ScZr3Sb2 in I4mm, no. 107
functional: r2SCAN meta-GGA
modulus of rigidity (G): 41 GPa
modulus of elasticity in tension: 108 GPa

HfV2O6 in C2/m, no. 12
functional: r²SCAN+U
modulus of rigidity (G): 41 GPa
modulus of elasticity in tension: 105 GPa

MgIn2GeN4 in Pc, no. 7
functional: r²SCAN+rVV10
modulus of rigidity (G): 72 GPa
modulus of elasticity in tension: 186 GPa

Er2GaAl3 in R-3m
functional: r2SCAN meta-GGA
modulus of rigidity (G): 69 GPa
modulus of elasticity in tension: 164 GPa

Zr5Fe4As4 in R3m, no. 160
functional: r2SCAN meta-GGA
modulus of rigidity (G): 57 GPa
modulus of elasticity in tension: 146 GPa

YHf2N3 in P6_3/mmc, no. 194
functional: r2SCAN meta-GGA
modulus of rigidity (G): 150 GPa
modulus of elasticity in tension: 369 GPa

La3HgO in Imma, no. 74
functional: r²SCAN+rVV10
modulus of rigidity (G): 29 GPa
modulus of elasticity in tension: 76 GPa

Li2GeF6 in P321
functional: r2SCAN meta-GGA
modulus of rigidity (G): 28 GPa
modulus of elasticity in tension: 71 GPa

Ba2CrWO6 in I4/mmm, no. 139
functional: r²SCAN+U
modulus of rigidity (G): 99 GPa
modulus of elasticity in tension: 248 GPa

zinc blende InP
functional: r2SCAN meta-GGA
modulus of rigidity (G): 34 GPa
modulus of elasticity in tension: 88 GPa
lab value: shear modulus = 36.5 GPa (zincblende, isotropic polycrystal average), Young's modulus = 89 GPa

Ta4NiGa in P4/mcc, no. 124
functional: r2SCAN meta-GGA
modulus of rigidity (G): 133 GPa
modulus of elasticity in tension: 330 GPa

Bi2Si3O9 in P63/m
functional: r²SCAN+rVV10
modulus of rigidity (G): 49 GPa
modulus of elasticity in tension: 118 GPa